Computed values

r2SCAN predicts that an O vacancy with added N near the interface of monoclinic HfO2(001) on amorphous SiO2 (at a depth of 0.2 Å in monoclinic HfO2 from interface 1) (remark: one site in one model; a metastable level in HSE06; the same calculation in HSE06 missed its lab check) has an ε(0/-1) − E_VBM (monoclinic HfO2) of 1.44 eV.